At the r2SCAN+rVV10 level, RbLiPaS₃ (space group No. 63) shows a net spin moment of 0.0 μ_B/atom. At the r2SCAN+U level, Na2FeOsO6 (space group C2/m) shows a net spin moment of 0.4 μ_B/atom. At the r2SCAN meta-GGA level, K₂PaSi₃O₉ (space group No. 176) shows a net spin moment of 0.0 μ_B/atom. According to r2SCAN+U, NiGa₂TeO₆ (space group No. 15) has a net spin moment of 0.0 μ_B/atom. According to r2SCAN meta-GGA, Ti₃Ir₂Sn₃ (space group No. 189) has a net spin moment of 0.0 μ_B/atom. At the r2SCAN meta-GGA level, Sc₄CS (space group No. 12) shows a net spin moment of 0.0 μ_B/atom. At the r2SCAN+U level, Li₂MgVO₄ (space group No. 10) shows a net spin moment of 0.0 μ_B/atom. According to r2SCAN+U, GaCrTiO₆ (space group No. 102) has a net spin moment of 0.1 μ_B/atom. According to r2SCAN meta-GGA, Y₂Co₃Al (space group No. 166) has a net spin moment of 0.7 μ_B/atom. According to r2SCAN meta-GGA, Y5Pd2 (space group C2/c) has a net spin moment of 0.0 μ_B/atom. According to r2SCAN+U, CsRb₂NpBr₆ (space group No. 14) has a net spin moment of 0.4 μ_B/atom. According to r2SCAN+rVV10, KGdNb₆Cl₁₈ (space group No. 146) has a net spin moment of 0.3 μ_B/atom.